- an O vacancy near the interface of amorphous HfO2 on amorphous InGaZnO4, 1.9 Å into the amorphous HfO2 from interface 1: HSE06 (remark: one site in one model; shallow levels aren't counted; includes a wider rearrangement of the stack; a lower structure may be missing) equilibrium charge state over the entire bandgap of amorphous InGaZnO4 2 e
- missing O atom with Cl added, near the boundary of amorphous Al2O3 on amorphous InGaZnO4, 0.4 Å from interface 2 on the amorphous Al2O3 side: HSE06 (remark: one site in one model; shallow levels aren't counted) equilibrium charge state over the entire bandgap of amorphous InGaZnO4 1 e
- O vacancy–SH complex near the amorphous SiO2/amorphous InGaZnO4 interface (model 2), 0.5 Å from interface 1 on the amorphous InGaZnO4 side: r2SCAN (remark: one site in one model; shallow levels aren't counted; the passivant doesn't stay bonded at the defect) equilibrium charge state over the entire bandgap of amorphous InGaZnO4 1 e